Simulation summary

With r2SCAN meta-GGA, we obtain for Ge2Hf3SiN8 (Pm) (remark: doubtful: it includes the strain energy of another functional's geometry) a ΔH_mix relative to GeSi2N4 (Pm) and GeHf2N4 (Pm) of 34.32 meV atom⁻¹.

With r2SCAN meta-GGA, we obtain for Ge2HfSi3N8 (Pm, #6) (remark: doubtful: it includes the strain energy of another functional's geometry) a ΔH_mix relative to GeSi2N4 (Pm) and GeHf2N4 (Pm) of 81.49 meV atom⁻¹.